First-principles data

Cu$_{2}$TeY$_{2}$ (P-6m2)
functional: PBEsol+SOC
rms Fermi velocity: 0.37 ×10⁶ m/s
ω$_{log}$: 11 meV
ħω̄_2: 14 meV
EPC constant λ × second moment of the phonon energy ⟨ω²⟩: 74 meV²
phonon energy at 50% of the integrated e-ph coupling strength λ: 12 meV
energy of the highest-frequency phonon mode: 32 meV

CuLaS$_{3}$Sr (Pnma), at 600 K
functional: DFT (r2SCAN)
a-axis lattice thermal conductivity of a single 100 nm grain: 1.0 W/m-K
grain-interior phonon thermal conductivity parallel to b at 100 nm grain size: 1.2 W/m-K
intragranular κ$_{lat}$ along the c axis (grain size 100 nm): 0.95 W/m-K

Bi$_{3}$ClO$_{4}$ (C2/c), conduction electrons
functional: r2SCAN+SOC
maximum S²σ/τ at 300 K: 4.5 ×10¹⁰ W/(m K² s)
maximum S²σ/τ at 600 K: 9.1 ×10¹⁰ W/(m K² s)
maximum S²σ/τ at 900 K: 13 ×10¹⁰ W/(m K² s)

Na$_{2}$Cd(SeO$_{4}$)$_{2}$·2H$_{2}$O (P2$_{1}$/c)
functional: DFT (r2SCAN)
Na phonon band center: 150 cm⁻¹
Cd phonon band center: 119 cm⁻¹
H phonon band center: 1684 cm⁻¹
Se phonon band center: 331 cm⁻¹
O phonon band center: 431 cm⁻¹

K$_{2}$PdS$_{2}$ (Immm), at 300 K
functional: DFT (r2SCAN)
a-axis lattice thermal conductivity of a single 100 nm grain: 5.7 W/m-K
grain-interior phonon thermal conductivity parallel to b at 100 nm grain size: 1.4 W/m-K
intragranular κ$_{lat}$ along the c axis (grain size 100 nm): 1.4 W/m-K

Cu$_{3}$KS$_{2}$ (C2/m)
functional: DFT (r2SCAN)
1D u$_{rms}$(K) at 298 K: 0.135 Å
1D u$_{rms}$(Cu) at 298 K: 0.144 Å
1D u$_{rms}$(S) at 298 K: 0.114 Å

AsCaRb (P4/nmm)
functional: r2SCAN+rVV10
vibrational free energy at 50 K: 21 meV atom⁻¹
vibrational free energy at 100 K: 14 meV atom⁻¹
vibrational free energy at 200 K: -14 meV atom⁻¹
vibrational free energy at 298 K: -54 meV atom⁻¹
vibrational free energy at 600 K: -218 meV atom⁻¹
vibrational free energy at 1000 K: -497 meV atom⁻¹

MgO$_{4}$PdZn (Imma), at 600 K
functional: DFT (r2SCAN)
frequency at 50% cumulative lattice thermal conductivity: 70 cm⁻¹
frequency at 90% cumulative lattice thermal conductivity: 217 cm⁻¹

Mg$_{3}$MoN$_{4}$ (C2/m), conduction electrons
functional: HSE06+SOC
peak τ-scaled power factor σS²/τ at 300 K under the constraint abs(S) ≥ 100 μV K⁻¹: 5.9 ×10¹⁰ W/(m K² s)

Ca$_{2}$CuP$_{3}$Zn$_{2}$ (P6$_{3}$/mmc)
functional: HSE06+SOC
600 K conductivity-to-relaxation-time ratio (undoped): 0.0020 ×10¹⁸ per Ω m s
900 K conductivity-to-relaxation-time ratio (undoped): 0.067 ×10¹⁸ per Ω m s

Pd$_{4}$Sb$_{4}$Ti$_{3}$ (I-42m)
functional: r2SCAN+SOC
remark: The undoped crystal's own electrons and holes change the coefficient by 10 μV/K or more up to 10¹⁸ per cm³ at 600 K and up to 10¹⁹ at 900 K, and the second set's often at heavier doping and lower temperature too. Those values hang on the gap, and on giving electrons and holes the same relaxation time
undoped thermopower at 600 K with ∇T along a: 256 μV K⁻¹
undoped thermopower at 900 K with ∇T along a: 140 μV K⁻¹
intrinsic Seebeck coefficient along the c axis at 600 K: -199 μV K⁻¹
intrinsic Seebeck coefficient along the c axis at 900 K: -23 μV K⁻¹

AlBaLaO$_{4}$ (P2$_{1}$2$_{1}$2$_{1}$), at 600 K
functional: DFT (r2SCAN)
frequency at 50% cumulative lattice thermal conductivity for 100 nm grains: 55 cm⁻¹
frequency at 90% cumulative lattice thermal conductivity for 100 nm grains: 275 cm⁻¹

Ba$_{3}$F$_{12}$Y$_{2}$ (P4/mbm)
functional: DFT (r2SCAN)
√⟨u_c²⟩ of Ba at 298 K: 0.099 Å
root-mean-square displacement of barium perpendicular to the c axis at 298 K: 0.103 Å
√⟨u_c²⟩ of Y at 298 K: 0.080 Å
root-mean-square displacement of yttrium perpendicular to the c axis at 298 K: 0.104 Å
√⟨u_c²⟩ of F at 298 K: 0.112 Å
root-mean-square displacement of fluorine perpendicular to the c axis at 298 K: 0.135 Å

MgO$_{6}$PtTe (P-31c)
functional: DFT (r2SCAN)
formation energy per atom: -1.40 eV atom⁻¹

Be$_{2}$Ho$_{2}$O$_{7}$Si (P-42$_{1}$m), conduction electrons
functional: hybrid DFT (HSE06)
Seebeck coefficient at 900 K and a carrier concentration of 1e+18 cm⁻³: -561 μV K⁻¹
Seebeck coefficient at 900 K and a carrier concentration of 1e+19 cm⁻³: -364 μV K⁻¹
Seebeck coefficient at 900 K and a carrier concentration of 1e+20 cm⁻³: -178 μV K⁻¹
Seebeck coefficient at 900 K and a carrier concentration of 1e+21 cm⁻³: -51 μV K⁻¹

BRh$_{3}$Zr (Pm-3m)
functional: HSE06+SOC
equilibrium electron-hole pair density of the undoped crystal at 300 K: 7e+19 cm⁻³
equilibrium electron-hole pair density of the undoped crystal at 600 K: 7.7e+19 cm⁻³
equilibrium electron-hole pair density of the undoped crystal at 900 K: 9.9e+19 cm⁻³

O$_{6}$ScY$_{3}$ (Cmc2$_{1}$)
functional: DFT (r2SCAN)
remark: signs depend on the cell's orientation
piezoelectric modulus e$_{15}$: 0.07 C m⁻²
piezoelectric modulus e$_{24}$: 0.37 C m⁻²
piezoelectric modulus e$_{31}$: -0.26 C m⁻²
piezoelectric modulus e$_{32}$: 0.21 C m⁻²
piezoelectric modulus e$_{33}$: -0.19 C m⁻²

B$_{14}$CaMg (Imma), at 300 K
functional: DFT (r2SCAN)
frequency at 50% cumulative lattice thermal conductivity for 100 nm grains: 218 cm⁻¹
frequency at 90% cumulative lattice thermal conductivity for 100 nm grains: 443 cm⁻¹

half-Heusler NiSbZn
functional: DFT (r2SCAN)
mean on-site interatomic force constant (IFC) for Ni: 121 N/m
mean on-site interatomic force constant (IFC) for Zn: 69 N/m
mean on-site interatomic force constant (IFC) for Sb: 145 N/m

Ba2Cu2ThS5 (C2/m)
functional: r2SCAN+SOC
remark: The undoped crystal's own electrons and holes change the coefficient by 10 μV/K or more up to 10¹⁸ per cm³ at 900 K, and the second set's often at heavier doping and lower temperature too. Those values hang on the gap, and on giving electrons and holes the same relaxation time. r2SCAN usually makes a gap too narrow. HSE06 gives these bands a gap of 1.72 eV
thermoelectric power of the undoped crystal at 600 K with density-of-states scattering: -863 μV K⁻¹
thermoelectric power of the undoped crystal at 900 K with density-of-states scattering: -602 μV K⁻¹

Hg6Si2O7 (C2/m)
functional: DFT (r2SCAN)
specific heat capacity at constant volume c$_{V}$ (T = 298 K): 0.214 kJ/(kg K)

BiNiSe (P2$_{1}$3)
functional: DFT (r2SCAN)
average linear CTE at 100 K: 8.9 ×10⁻⁶ K⁻¹
average linear CTE at 200 K: 11.7 ×10⁻⁶ K⁻¹
average linear CTE at 300 K: 12.3 ×10⁻⁶ K⁻¹
average linear CTE at 400 K: 12.6 ×10⁻⁶ K⁻¹
average linear CTE at 500 K: 12.8 ×10⁻⁶ K⁻¹
average linear CTE at 700 K: 13.0 ×10⁻⁶ K⁻¹

BaNiZn2 (Cmcm)
functional: DFT (r2SCAN)
superconducting gap Δ: 0.081 meV
London penetration length: 58 nm
coherence length ξ: 890 nm
γ (with electron-phonon mass enhancement): 7.7 mJ/(K² mol of formula units)
DOS at E$_{F}$ summed over both spin channels: 0.55 per eV per atom
plasma energy ħω_p: 4.1 eV

Ni6BP2 (P-62m)
functional: DFT (r2SCAN)
ρ (I ∥ a) at 300 K: 10 μΩ-cm
resistivity ρ$_{c}$ at T = 300 K: 17 μΩ-cm

Tm2CdGe2 (P4/mbm), holes
functional: r2SCAN+SOC
remark: The undoped crystal's own electrons and holes change the coefficient by 10 μV/K or more up to 10²¹ per cm³ at 300 K, up to 10²¹ at 600 K and up to 10²¹ at 900 K, and the second set's often at heavier doping and lower temperature too. Those values, of which some even have their sign reversed, hang on the overlap, and on giving electrons and holes the same relaxation time. r2SCAN can close a real gap. In the DFT code and without spin-orbit coupling, HSE06 gives these bands no gap
Seebeck coefficient at 300 K and a carrier concentration of 1e+18 cm⁻³: 0 μV K⁻¹
Seebeck coefficient at 300 K and a carrier concentration of 1e+19 cm⁻³: 0 μV K⁻¹
Seebeck coefficient at 300 K and a carrier concentration of 1e+20 cm⁻³: -1 μV K⁻¹
Seebeck coefficient at 300 K and a carrier concentration of 1e+21 cm⁻³: 1 μV K⁻¹

FeO$_{24}$P$_{6}$V$_{3}$ (R3)
functional: r2SCAN+U and HSE06
C$_{15}$: 0.5 GPa

Ca5Si2N6 (C2/c), electrons
functional: r2SCAN+SOC
maximum S²σ/τ at 300 K: 7.2 ×10¹⁰ W/(m K² s)
maximum S²σ/τ at 600 K: 19 ×10¹⁰ W/(m K² s)
maximum S²σ/τ at 900 K: 27 ×10¹⁰ W/(m K² s)

CO$_{7}$SiY$_{2}$ (P-1)
functional: DFT (r2SCAN)
average linear CTE at 1000 K: 8.7 ×10⁻⁶ K⁻¹
average linear CTE at 1300 K: 8.8 ×10⁻⁶ K⁻¹

HgP$_{2}$ (R3m)
functional: r2SCAN+SOC
remark: The undoped crystal's own electrons and holes change the coefficient by 10 μV/K or more up to 10¹⁸ per cm³ at 600 K and up to 10¹⁹ at 900 K, and the second set's often at heavier doping and lower temperature too. Those values, of which some even have their sign reversed, hang on the gap, and on giving electrons and holes the same relaxation time. r2SCAN usually makes a gap too narrow. HSE06 gives these bands a gap of 0.66 eV
thermoelectric power of the undoped crystal at 600 K: -237 μV K⁻¹
thermoelectric power of the undoped crystal at 900 K: -128 μV K⁻¹

LiTmSiO4 (Pnma)
functional: DFT (r2SCAN)
1D u$_{rms}$(Li) at 0 K: 0.101 Å
1D u$_{rms}$(Tm) at 0 K: 0.030 Å
1D u$_{rms}$(Si) at 0 K: 0.041 Å
1D u$_{rms}$(O) at 0 K: 0.057 Å

F$_{5}$NiSc (C2/c)
functional: r2SCAN+U
remark: without LO-TO splitting
maximum zone-center phonon frequency (no LO-TO splitting): 614 cm⁻¹

aluminium orthovanadate (AlVO$_{4}$) (P6$_{3}$mc), conduction electrons
functional: HSE06+SOC
Seebeck coefficient at 600 K and a carrier concentration of 1e+18 cm⁻³: -784 μV K⁻¹
Seebeck coefficient at 600 K and a carrier concentration of 1e+19 cm⁻³: -585 μV K⁻¹
Seebeck coefficient at 600 K and a carrier concentration of 1e+20 cm⁻³: -387 μV K⁻¹
Seebeck coefficient at 600 K and a carrier concentration of 1e+21 cm⁻³: -191 μV K⁻¹